formula & system & functional & remark & energy of the segregated solute minus that of the solute on a substitutional site in bulk Ru [eV] \\
\hline
Pt at the (11-21)[1-100] symmetric tilt grain boundary in hcp Ru & substituting on the most compressed Ru site, one solute atom per 0.84 nm² & r²SCAN & this method missed its lab check & -0.02 \\